- H atom transfer from adsorbed CH$_3$CCH$_3$ to the Al-terminated Ni$_2$Al$_3$(10$\bar{1}$1) surface, leaving CH$_3$CCH$_2$*: r2SCAN+rVV10//rev-vdW-DF2 (remark: the same calculation in rev-vdW-DF2 missed its lab check) activation energy (E$_a$) relative to the adsorbed reactant state 1.10 eV
- decomposition of AlH(CH$_3$)$_2$* to AlH(CH$_3$)* + CH$_3$* on Cl-covered Al/Sc-terminated Al$_3$Sc(111) at 8.6 Cl/nm², 1.16 nm² cell: rev-vdW-DF2 (remark: this method missed its lab check on clean surfaces' barriers) activation energy (E$_a$) relative to the adsorbed reactant state 1.16 eV
- reaction Al(N(CH3)2)(acac)* → Al(N(CH3)2)* + acac* on Al/Cu-terminated θ-CuAl2(101), acac: acetylacetonate: r2SCAN+rVV10//rev-vdW-DF2 (remark: the same calculation in rev-vdW-DF2 missed its lab check; DFT didn't follow the whole path) activation energy (E$_a$) relative to the adsorbed reactant state 1.41 eV
- H elimination from adsorbed SiH$_3$N(CH$_3$)$_2$ to adsorbed SiH$_2$N(CH$_3$)$_2$ on Si-terminated PtSi(011) (lattice axes b < a < c) carrying 17.7 Pt/nm², 1.58 nm² cell: optB88-vdW//rev-vdW-DF2 (remark: the same calculation in rev-vdW-DF2 missed its lab check on clean surfaces' barriers; an adsorbed state may be short-lived; it may split as it lands; the saddle has no imaginary mode on a rigid slab) activation energy (E$_a$) relative to the adsorbed reactant state 0.03 eV